{"formula": "SrYPt2P2", "sg": "#164", "case": "neutral vacancy on the yttrium sublattice (VY), periodic cell with 24 atoms", "xc": "DFT-PBEsol", "DOS within ~0.4 eV of E_F [states/eV per atom]": 0.540}
{"formula": "Ti3Se4", "sg": "P63/m", "case": "Ag substituting for Ti, 1 in 12", "xc": "DFT-HSE06", "remark": "doubtful: the average over energy may be far from the value at the Fermi level itself, and can even change the other way", "DOS within ~0.4 eV of E_F [states/eV per atom]": 0.383}
{"formula": "ScNbN2", "sg": "P63/mmc", "case": "(11-20) surface, 4.6 Å film", "xc": "DFT-PBEsol", "WF [eV]": 3.35}
{"formula": "HfTi2Si2(101) surface", "sg": "#127", "case": "thickness t = 6.0 Å", "xc": "DFT-HSE06", "remark": "doubtful: it includes the strain energy of another functional's geometry", "specific surface energy [J/m²]": 2.49}
{"formula": "TiMnO4", "sg": "P2/c", "case": "neutral Mn-on-Ti antisite, 24-atom cell", "xc": "DFT-HSE06", "remark": "not the ground state", "calculated largest eigenvalue gap in the neighborhood of the Fermi level [eV]": 2.097, "calculated energy gap between occupied and unoccupied states [eV]": 2.097, "total magnetic moment per cell [μ_B]": 15, "highest spin magnetic moment among all atomic sites [μ_B]": 2.806}
{"formula": "Ti4Ru5Al", "sg": "P4/mmm", "case": "(101) surface, 8.9 Å film", "xc": "DFT-r2SCAN", "WF [eV]": 3.56}
{"formula": "L10 PtHg(110) surface", "case": "thickness t = 16.8 Å", "xc": "DFT-PBEsol", "remark": "doubtful", "DOS within ~0.2 eV of E_F [states/eV per atom]": 0.340}
{"formula": "Zr3ZnIn2(110) surface", "sg": "#123", "case": "thickness t = 4.4 Å", "xc": "DFT-HSE06", "WF [eV]": 3.79}
{"formula": "Rb5NaO2Te", "sg": "#123", "case": "neutral vacancy on the sodium sublattice (VNa), pure-element reservoirs, 36-atom supercell", "xc": "DFT-r2SCAN", "E_form [eV]": 2.34}
{"formula": "MnFeAlB2", "sg": "#12", "xc": "SevenNet-l3i5 (machine-learned potential)", "Hill-averaged shear modulus G_H [GPa]": 98.26, "VRH Young's modulus [GPa]": 253.9, "highest phonon frequency at q = 0 for the cell used in the calculation [cm-1]": 784.4, "mixing enthalpy with respect to Cmmm Mn2AlB2 and Cmmm Fe2AlB2 [meV per atom]": 6.803, "polycrystalline Poisson's ratio ν (Hill average)": 0.292, "longitudinal acoustic velocity (polycrystalline average) [km/s]": 7.597}
{"formula": "Y2Ir3Ga", "sg": "P63/mmc", "case": "(10-10) surface, 14.2 Å film", "xc": "GAM", "remark": "doubtful: it includes the strain energy of another functional's geometry", "specific surface energy [J/m²]": 1.92}
{"formula": "MgLaRh4", "sg": "#216", "case": "neutral vacancy on the lanthanum sublattice (VLa), pure-element reservoirs, 24-atom supercell", "xc": "DFT-r2SCAN", "E_form [eV]": 3.65}